Compound & Symmetry & Case & Functional & Remark & Result \\
\hline
SbAs5S3Se6 & Cm & -3% uniaxial strain along [100] & rev-vdW-DF2 & - & strain energy 5.980 meV per atom; applied uniaxial stress (σ > 0 for tension) -2.717 GPa \\
PbMoF6 & P312 & -1.5% uniaxial strain along [0001] & CHGNet 0.3.0 (machine-learned potential) & - & V/N 17.8 Å³/atom \\
K2PbF2I4 & I4/mmm & - & DFT (LDA) & doubtful: it includes the strain energy of another functional's geometry & ΔHf -1.57 eV per atom \\
Ta3Nb2CrC6 & P3m1 & -1.5% uniaxial strain along [1-100] & DFT (LDA) & - & density of states within about 0.4 eV of the Fermi energy 0.413 states/eV per atom; spin polarisation in the vicinity of the Fermi level 17.01 %; largest atomic spin magnetic moment 1.544 μ_B \\
Cu7Ag2 & P-31m & - & DFT-PBEsol & - & lowest Γ-point phonon frequency excluding acoustic modes (imaginary reported as negative) 79.02 cm-1 \\
Pd6SbTe2 & I4mm & +1% biaxial strain in the (001) plane & MS-PBEl & - & density of states within about 0.2 eV of the Fermi energy 0.476 states/eV per atom \\
Sc6CuTeSe & P-62m & - & MACE-MPA-0 (machine-learned potential) & - & ΔHf -0.67 eV per atom \\
VMo3S7Se & Cm & - & r²SCAN+D3(BJ) & - & V/N 17.9 Å³/atom \\
A15 trivanadium silicide & - & +1.5% uniaxial strain along [111] & MN12-SX & - & density of states within about 0.2 eV of the Fermi energy 0.756 states/eV per atom \\
carbon dioxide (CO2) & Pbcn & -2.25% biaxial strain in the (100) plane, other dimensions held & DFT (LDA) & - & calculated band gap 6.33 eV \\
Rb2Sc2Bi2S & I4/mmm & - & DFT-PBEsol & - & density of states within about 0.2 eV of the Fermi energy 0.254 states/eV per atom \\
V8Ru3Pd & P4/mmm & - & DFT-r2SCAN & doubtful & bulk modulus K 223 GPa \\
IrNiPd4 & Amm2 & +0.75% biaxial strain in the (001) plane & DFT-PBEsol & - & V/N 14.0 Å³/atom \\
La2PdNiPb2 & P-6m2 & - & PET-OMat-S (machine-learned potential) & - & lowest Γ-point phonon frequency excluding acoustic modes (imaginary reported as negative) -53.27 cm-1 \\
Ag2SnSTe2 & P3m1 & - & DFT-r2SCAN & - & density of states within about 0.2 eV of the Fermi energy 0.596 states/eV per atom \\
HfZrAg & Immm & - & PET-MAD-S 1.6 (machine-learned potential) & - & bulk modulus K 101 GPa \\
Mg4ZnSeTe4 & Cm & +1.5% biaxial strain in the (001) plane & DFT-HSE06 & - & V/N 31.6 Å³/atom \\
Ba2Pd6GaAs & R-3m & -1.5% uniaxial strain along [0001] & DFT-r2SCAN & - & strain energy 1.037 meV per atom; applied uniaxial stress (σ > 0 for tension) -0.979 GPa \\
Co3Cu2In & C2/m & - & DFT-PBEsol & - & V/N 12.3 Å³/atom \\
Sr3Ta2HfO9 & P-3m1 & - & DFT-HSE06 & - & lowest Γ-point phonon frequency excluding acoustic modes (imaginary reported as negative) 79.51 cm-1 \\
Cd4Pd2GaAl & P-6m2 & +1.2% biaxial strain in the (0001) plane & DFT-r2SCAN & - & density of states within about 0.2 eV of the Fermi energy 0.225 states/eV per atom; mean biaxial stress (tension positive) 2.299 GPa \\
BaCuTeO6 & P-31c & - & MACE-MPA-0 (machine-learned potential) & - & ΔHf -1.44 eV per atom \\
Ca2CdPBi & Cmc21 & -2.25% uniaxial strain along [100] & GAM & - & strain energy 2.989 meV per atom; applied uniaxial stress (σ > 0 for tension) -1.366 GPa \\
Sc2AuIn8 & P4/mmm & - & r²SCAN+rVV10 & - & ΔHf -0.34 eV per atom \\